HSE gives rhombohedral Ge1 Hf1 Mg2 O6 (R3) (+3.6% [0001] uniaxial strain) a me* of 0.44 m0.

GGA-PBEsol predicts that BaRa2In3Si3H3 (R3) has an E_form of -0.34 eV per atom.

PBEsol+SOC predicts that tetragonal Au3 Cd1 (I4/mmm) has a theoretical E_gap of 0.00 eV.

HSE predicts that orthorhombic Au2 Ba1 (Imma) (with the lattice vectors of BaHg₂) has a ΘD (elastic) of 127.4 K.

HSE gives YTaN2 (P3m1) (P3m1 order with 38% unlike pairs) a theoretical E_gap of 0.00 eV.

rSCAN gives trigonal lithium hexafluoromolybdate(IV) (P312) (biaxially strained by -1.5% in the (0001) plane) a maximum local spin moment of 1.698 Bohr magnetons.

r2SCAN+SOC predicts that hexagonal lanthanum sesquioxide (P3̄m1) (+1.5% [11̄00]/[0001] shear strain) has a theoretical direct gap Eg,dir of 4.334 eV. As measured, La2O3 (C-form, Ia-3) has an optical gap of 5.6 eV (film, onset of strong absorption, UV absorption edge).

r2SCAN+D3(BJ) predicts that monoclinic C₁₆H₆F₄N₂O₂ (P2₁/c) (at 2 GPa) (remark: without LO-TO splitting) has an ω_max(Γ) of 3432 cm⁻¹.